Computed values

According to PBEsol, Na2Mg2SbP [P4/nmm] (2:2 superlattice) has a hole effective mass (harmonic mean over directions) of 0.433 m0, a Voigt–Reuss–Hill shear modulus of 19.12 GPa, a Young's modulus (Voigt–Reuss–Hill average) of 48.24 GPa, an elastic constant C11 of 73.19 GPa, an elastic constant C12 of 6.76 GPa and an elastic constant C13 of 20.43 GPa.

According to PBEsol, Cs2SnTeO6 [R3] (remark: doubtful) has a hole effective mass (harmonic mean over directions) of 5.892 m0.

At the WC level, ordered Mg0.2Cd0.8Se [I-4m2] shows a hole effective mass (harmonic mean over directions) of 0.234 m0.

At the PBEsol level, Sn2HfSiO8 [C2/m] shows a hole effective mass (harmonic mean over directions) of 1.692 m0, a Voigt–Reuss–Hill shear modulus of 106.7 GPa, a Young's modulus (Voigt–Reuss–Hill average) of 274.3 GPa, an isotropic Poisson ratio (VRH) of 0.285 and a longitudinal sound velocity v_l (polycrystalline) of 7.043 km s⁻¹.

According to PBEsol, BeMg3S4 [Cm] has a hole effective mass (harmonic mean over directions) of 0.669 m0, a Voigt–Reuss–Hill shear modulus of 23.17 GPa, a Young's modulus (Voigt–Reuss–Hill average) of 62.06 GPa, a maximum zone-centre phonon frequency ω_max of the modelled cell of 533.1 1/cm, an isotropic Poisson ratio (VRH) of 0.339 and a longitudinal sound velocity v_l (polycrystalline) of 6.644 km s⁻¹.

According to r²SCAN, SrCaAg2P2 [P-3m1] has a hole effective mass (harmonic mean over directions) of 0.106 m0.

At the PBEsol level, Cd3Zn4Se7 [R3] shows a hole effective mass (harmonic mean over directions) of 0.183 m0, a Voigt–Reuss–Hill shear modulus of 21.95 GPa, a Young's modulus (Voigt–Reuss–Hill average) of 58.57 GPa, an elastic constant C11 of 93.60 GPa and an elastic constant C12 of 43.80 GPa.

At the HLE17 level, Be2Zn3Se4Te [R3m] shows a hole effective mass (harmonic mean over directions) of 0.460 m0.

At the HLE17 level, MgHg2Zn2O5 [R3m] shows a hole effective mass (harmonic mean over directions) of 0.725 m0.

According to PBEsol+D3, Zn2GeSeS3 [Cm] (remark: doubtful) has a hole effective mass (harmonic mean over directions) of 0.402 m0.

At the LDA level, InCdGaF6 [P312] shows a hole effective mass (harmonic mean over directions) of 1.275 m0.

According to PBEsol, Cs2Li2HfSe4 [C222] has a hole effective mass (harmonic mean over directions) of 0.975 m0, a Voigt–Reuss–Hill shear modulus of 10.93 GPa, a Young's modulus (Voigt–Reuss–Hill average) of 26.99 GPa, an isotropic Poisson ratio (VRH) of 0.234, a longitudinal sound velocity v_l (polycrystalline) of 2.602 km s⁻¹ and an aggregate shear-wave velocity V_S of 1.532 km s⁻¹.

According to HSE06, Fr2Tl2IBr3 [Pm] (remark: doubtful) has a hole effective mass (harmonic mean over directions) of 1.188 m0.

At the r2SCAN+rVV10 level, LuTiNO2 [I212121] shows a hole effective mass (harmonic mean over directions) of 0.871 m0.

At the GAM level, CaZn2WO6 [R3] shows a hole effective mass (harmonic mean over directions) of 1.998 m0.

According to MS0, KLiBe2Sb2 [P-3m1] has a hole effective mass (harmonic mean over directions) of 0.310 m0.